Relaxed structures from a DFT study of Mg on B's site next to Si on B's site in BN (F-43m)

They can include metastable forms, forms that only their symmetry keeps from distorting, and reference structures, such as a clean host or a free molecule. Many lattices were held, and may come from another functional. Learned potentials proposed many of the starting structures, and made any amorphous part.

A supercell with the defect (106 B, 1 Mg, 108 N and 1 Si atoms), relaxed in r2SCAN:
216
Lattice="0 10.8294 0 -10.8294 0 0 0 0 10.8294" pbc="T T T"
Mg -0.064 0.064 0.024
B -8.996 1.838 0.039
B -7.204 3.623 0.005
B -9.024 5.407 0
B -5.407 5.407 0
B -3.623 7.204 0.005
B -5.407 9.024 0
B -1.838 8.997 0.039
N -6.3 0.919 0.906
N -2.71 0.899 0.897
N -8.083 2.746 0.909
N -4.511 2.713 0.903
N -0.899 2.709 0.897
N -9.925 4.514 0.905
N -6.307 4.519 0.905
N -2.713 4.511 0.903
N -8.118 6.311 0.906
N -4.519 6.307 0.905
N -0.919 6.3 0.906
N -6.311 8.118 0.906
N -2.746 8.083 0.909
N -4.515 9.925 0.905
N -9.997 8.052 0.974
N -8.052 9.997 0.973
N -9.768 1.05 1.059
N -1.05 9.768 1.059
B -5.404 0.004 1.81
B -10.793 1.836 1.836
B -7.201 1.826 1.82
B -3.604 1.804 1.802
B -9.014 3.623 1.817
B -5.408 3.612 1.808
B -1.804 3.605 1.802
B -7.212 5.411 1.812
B -3.612 5.408 1.808
B -0.004 5.404 1.81
B -9.025 7.183 1.843
B -5.41 7.212 1.812
B -1.825 7.202 1.82
B -7.183 9.025 1.843
B -3.623 9.015 1.817
B -1.835 10.793 1.836
B -8.995 0.076 1.876
B -0.076 8.995 1.876
N -4.512 0.905 2.711
N -0.899 0.899 2.713
N -9.921 2.746 2.746
N -6.306 2.716 2.716
N -2.706 2.706 2.706
N -8.114 4.519 2.716
N -4.511 4.511 2.71
N -0.905 4.512 2.711
N -9.927 6.3 2.726
N -6.316 6.316 2.711
N -2.716 6.306 2.716
N -8.121 8.12 2.714
N -4.519 8.114 2.716
N -9.93 9.93 2.722
N -6.3 9.927 2.726
N -2.746 9.921 2.746
N -8.08 0.923 2.763
N -0.923 8.08 2.763
B -7.201 0.01 3.635
B -0.004 0.004 3.617
B -9.014 1.825 3.634
B -5.409 1.809 3.613
B -1.803 1.804 3.608
B -10.826 3.622 3.624
B -7.214 3.614 3.616
B -3.608 3.608 3.609
B -9.022 5.408 3.622
B -5.412 5.413 3.613
B -1.809 5.409 3.613
B -7.215 7.215 3.618
B -3.614 7.214 3.616
B -0.01 7.202 3.635
B -9.028 9.028 3.618
B -5.408 9.023 3.622
B -1.824 9.014 3.634
B -3.622 10.826 3.624
N -9.925 0.908 4.518
N -6.306 0.906 4.523
N -2.711 0.904 4.514
N -8.115 2.718 4.524
N -4.512 2.71 4.511
N -0.905 2.711 4.514
N -9.926 4.518 4.523
N -6.315 4.514 4.515
N -2.71 4.511 4.511
N -8.119 6.316 4.515
N -4.515 6.314 4.515
N -0.907 6.306 4.523
N -9.927 8.117 4.517
N -6.316 8.119 4.515
N -2.718 8.114 4.524
N -8.117 9.927 4.517
N -4.518 9.926 4.523
N -0.908 9.925 4.518
B -9.023 0.003 5.415
B -5.412 0.003 5.415
B -1.81 0.002 5.414
B -7.215 1.81 5.418
B -3.612 1.808 5.41
B -0.002 1.81 5.414
B -9.023 3.614 5.417
B -5.414 3.611 5.414
B -1.808 3.613 5.41
B -7.217 5.413 5.415
B -3.611 5.414 5.414
B -0.003 5.413 5.415
B -9.023 7.215 5.413
B -5.413 7.217 5.415
B -1.81 7.215 5.418
B -7.215 9.024 5.413
B -3.613 9.023 5.417
B -0.003 9.023 5.415
N -8.117 0.907 6.312
N -4.521 0.906 6.307
N -0.908 0.908 6.311
N -9.927 2.716 6.31
N -6.317 2.711 6.317
N -2.716 2.715 6.307
N -8.12 4.511 6.316
N -4.515 4.515 6.315
N -0.906 4.521 6.307
N -9.927 6.308 6.308
N -6.315 6.315 6.315
N -2.711 6.317 6.317
N -8.116 8.116 6.31
N -4.511 8.12 6.315
N -0.907 8.117 6.312
N -9.926 9.926 6.312
N -6.308 9.927 6.308
N -2.716 9.926 6.31
B -7.203 0.002 7.2
B -3.625 0.008 7.202
B -0.005 0.006 7.208
B -9.027 1.814 7.21
B -5.416 1.81 7.214
B -1.818 1.818 7.202
B -7.219 3.61 7.218
B -3.614 3.614 7.214
B -0.008 3.625 7.202
B -9.024 5.404 7.209
B -5.414 5.414 7.217
B -1.81 5.416 7.214
B -7.214 7.214 7.208
B -3.61 7.22 7.218
B -0.002 7.204 7.2
B -9.017 9.018 7.199
B -5.404 9.024 7.209
B -1.814 9.028 7.21
N -9.93 0.919 8.097
N -6.314 0.906 8.117
N -2.751 0.911 8.078
N -8.122 2.71 8.12
N -4.521 2.716 8.114
N -0.911 2.751 8.078
N -9.928 4.514 8.117
N -6.317 4.512 8.119
N -2.716 4.521 8.114
N -8.117 6.299 8.104
N -4.512 6.317 8.119
N -0.906 6.314 8.117
N -9.927 8.088 8.082
N -6.299 8.117 8.104
N -2.71 8.122 8.12
N -8.088 9.927 8.082
N -4.514 9.927 8.117
N -0.919 9.93 8.097
B -9.004 0.013 8.957
B -5.408 0.007 9.017
B -1.842 0.043 8.986
B -7.217 1.811 9.022
B -3.624 1.818 9.01
B -0.043 1.842 8.986
B -9.028 3.607 9.025
B -5.416 3.613 9.021
B -1.818 3.625 9.01
B -7.215 5.404 9.019
B -3.613 5.416 9.021
B -0.006 5.408 9.017
B -9.023 7.176 8.979
B -5.404 7.215 9.019
B -1.81 7.217 9.022
B -7.175 9.024 8.979
B -3.607 9.028 9.025
B -0.012 9.004 8.957
N -9.864 9.864 9.713
N -1.068 1.068 9.751
N -8.116 0.906 9.928
N -4.514 0.907 9.923
N -9.931 2.711 9.929
N -6.313 2.713 9.925
N -2.749 2.748 9.918
N -8.119 4.514 9.926
N -4.519 4.519 9.925
N -0.907 4.513 9.923
N -9.928 6.311 9.924
N -6.298 6.298 9.925
N -2.713 6.313 9.925
N -8.031 8.031 9.86
N -4.515 8.119 9.926
N -0.906 8.116 9.928
N -6.311 9.928 9.924
N -2.711 9.93 9.929
B -7.184 0.04 10.827
B -3.607 0.002 10.828
B -5.405 1.816 10.828
B -1.839 1.839 10.782
B -3.623 3.623 10.823
B -0.002 3.607 10.828
B -1.816 5.405 10.828
B -7.174 7.174 10.826
B -0.039 7.184 10.827
Si -9.009 9.009 10.819
